Calculated properties

crystal	symmetry	method	conduction-band effective mass [m_e]
trigonal Cu₂TlNaTe₂	P-3m1, #164	r2SCAN	0.36
MgSiO3	C2/m	r2SCAN	0.44